- Zr2TiGeO8 in Pmmm: rigid-ion Morse (force field) (remark: doubtful: the cell and its end members may not have kept one structure) energy of mixing from Zr3GeO8 and Ti3GeO8 in the Pmmm structure 34.25 meV/atom